amorphous InGaZnO_x (In/Ga/Zn molar ratio 3/1/1), Ga atom (with a share of the trapped electrons; neighbours O at 1.84, 1.87 and 1.88 Å; nearest metal In at 2.60 Å; 2.95 Å from the defect) at an O vacancy holding one H (charge -1; as H on metal; the missing O was bonded to 3 In and 1 Zn; nearest metals In at 2.0 Å, Zn at 2.2 Å, In at 2.3 Å, In at 2.3 Å and Ga at 3.0 Å) | LAK on r2SCAN geometries (remark: such values missed their lab check; a learned potential made the glass; it may ionize in a larger cell; metals trap two of the electrons, and in HSE06 such forms are almost never as stable as charge +1; includes a lasting rearrangement of the glass) | quadrupole coupling C_Q of ⁷¹Ga: -13.9 MHz | field-gradient asymmetry η: 0.11